DFT results

Calculations on K2RuONI5 (Pnma) with r2SCAN+rVV10 yield an electron m* (∥ b) of 0.78 m0, an electron effective mass along c of 0.84 m0 and an electron effective mass along a of 1.3 m0. With DFT (r2SCAN), we obtain for Ni2IrSi (Fmmm) a computed band gap with SOC of 0.00 eV.